First-principles data

P substituting for Al at the coincidence interface of Al-terminated θ-CuAl2(001) with two sheets of graphene (area per solute 1.08 nm², commensurate at 3:20 surface cells, twist angle of 15°, in-plane strains of 3.5% and -0.4% in the graphene) was studied in r2SCAN+rVV10 (remark: not checked against measurements; an idealized interface, with no sites tried inside the graphene), where its free-surface segregation energy from a substitutional site in bulk CuAl2 (negative if bound) (solute on the CuAl2 fracture surface) equals -0.66 eV. Within r2SCAN, Si substituting for Al at the coincidence interface of Al-terminated θ-CuAl2(001) with O-terminated α-quartz SiO2(0001) (interfacial solute density of one atom per 1.08 nm², 3:5 surface cells in coincidence at 15°, SiO2 side strained by 3.5% and -0.4%) (remark: not checked against measurements; an idealized interface, with no sites tried inside the SiO2; the partner has distorted; the fracture surfaces are metastable; the conductor would break within itself first; the bare oxygen-rich face may have a lower form) is found to have a free-surface segregation energy from a substitutional site in bulk CuAl2 (negative if bound) (solute on the CuAl2 fracture surface) of -0.28 eV. Within r2SCAN, Cu substituting for Al at the metastable form of the coincidence interface of Al-terminated θ-CuAl2(001) with Ta-terminated WC-type TaN(0001) (3:15 surface-cell coincidence at 15° rotation, TaN strained by 0.1% and -3.7%, one antisite atom per 1.08 nm²) (remark: not checked against measurements; an idealized interface, with no sites tried inside the TaN; the clean interface may be only metastable; the host has moments that may be an artifact; the conductor would break within itself first; the fracture surfaces are metastable) is found to have a free-surface segregation energy from a substitutional site in bulk CuAl2 (negative if bound) (antisite atom on the CuAl2 fracture surface) of -1.01 eV.